Calculated properties

crystal, system, functional, remark, stable charge with the Fermi level at the VBM of amorphous InGaZnO4 [e], stable charge with the Fermi level at the CBM of amorphous InGaZnO4 [e]
N on O's site near the interface of amorphous SiO2 on amorphous InGaZnO4, "0.8 Å into the amorphous InGaZnO4 from interface 1, at a site bonded to 1 Ga + 1 In + 1 Si", HISS, one site in one model; shallow levels aren't counted; includes a wider rearrangement of the stack; a more oxidized form may be more stable, 5, -1